Calculated properties

At the r2SCAN level, the (101) face of CoIrTa4 in P4/mcc, No. 124 (9.8 Å thick film) shows a density of states within about 0.2 eV of the Fermi energy of 0.927 states/eV per atom.
According to HSE06, Pt substituting for Mg in wurtzite MgSe in P63mc (1 in 24) has a calculated max. energy gap near E_F of 1.469 eV, a calculated energy of the lowest unoccupied state relative to the highest occupied state of 1.469 eV, a total spin moment m_s of the cell of 2 μB and a maximum site-projected spin moment of 1.003 μB. Experiment gives undoped MgSe (zincblende, F-43m) a band gap of 4.0 eV.
According to PET-OMat-S (machine-learned potential), the (11-20) surface of La4Te3S in R-3m (8.7 Å film) has a surface energy γ of 0.70 J/m^2.
According to vdW-DF-cx, GaSbSn2 in I-42d, No. 122 has a density of states within about 0.2 eV of the Fermi energy of 0.054 states/eV per atom.
At the PET-OMat-S (machine-learned potential) level, GeNiZr in P4/nmm, No. 129 shows a frequency of the lowest Γ-point optical mode (negative values denote imaginary frequencies) of 109.7 cm-1.
According to PBEsol, a (100)-oriented film of AlCo2Ti (~9 Å thick, indexed on the ordered crystal's axes, outermost Al replaced by Ni) has an electron spin polarization in an energy window around E_F of -31.67 % and a maximum site-projected spin moment of 1.093 μB.
At the PBEsol+DMFT level, vanadium substituting for zinc in hexagonal zinc metatitanate (1 of 14 replaced) shows a largest local d moment surviving at long times in the paramagnet of 2.884 μB and a largest instantaneous d-shell moment m_inst of 2.998 μB.
At the SCAN+rVV10 level, the (110) face of Ag9Cu in P4/m, No. 83 (9.0 Å thick film) shows an E_vac − E_F of 4.34 eV.
According to PET-OMat-S (machine-learned potential), the Ni_Pd defect in Ga5Pd in I4/mcm, No. 140 (1 of 4 replaced) has a ΔE_sub of 0.50 eV.
According to HISS, the (010) surface of Ga2V2O7 in C2/m (4.3 Å film) has a maximum site-projected spin moment of 0.820 μB.
According to WC, the (100) face of Au3Sc in Pmmn, No. 59 (4.8 Å thick film) has an E_vac − E_F of 4.39 eV.
According to r2SCAN, the Cr_Si defect in Cr3Si-type Nb3Si (1 of 8 replaced) has an a-axis lattice constant of 5.098 Å, a mean dopant–neighbour distance over the 12 closest atoms of 2.850 Å and a ΔV/V (per-atom volumes) of -0.024 %.
At the PBEsol level, Mn substituting for Rh in KRhTe2 in R3m (1 in 7) shows a ΔE_sub of 0.95 eV.
At the r2SCAN+SOC level, fcc zirconium shows a density of states within about 0.4 eV of the Fermi energy of 1.403 states/eV per atom.
At the LDA level, Ag substituting for Au (next to 2 Au and 10 Cu) in Au3Cu13 in Amm2 (1 in 6) shows a density of states within about 0.4 eV of the Fermi energy of 0.291 states/eV per atom.
At the rVV10 level, the P_Se defect (site 2 of 5) in GaIn7Se5Te3 in P3m1, No. 156 (1 of 15 replaced) (remark: doubtful) shows a total spin moment m_s of the cell of 0.344 μB and a maximum site-projected spin moment of 0.060 μB.